First-principles data

| Compound | Case | Theory | Remark | Mean energy of the second-lowest minority-spin Mn d level in the conduction band (above the valence band edge) [eV] | Bottom of the second-lowest minority-spin Mn d level in the conduction band (above the valence band edge) [eV] | Top of the second-lowest minority-spin Mn d level in the conduction band (above the valence band edge) [eV] | Filling of the second-lowest minority-spin Mn d level in the conduction band [%] | Share on Mn of the second-lowest minority-spin Mn d level in the conduction band [%] |
|---|---|---|---|---|---|---|---|---|
| SnO2 (P42/mnm) with Mn on 4.17% of the Sn sites (1.1×10²¹ cm⁻³) | periodic array of neutral dopants, at the undoped r2SCAN lattice, no spin-orbit coupling | HSE06 on r²SCAN geometries | not checked against measurements | 5.25 | 5.04 | 5.57 | 0.0 | 54 |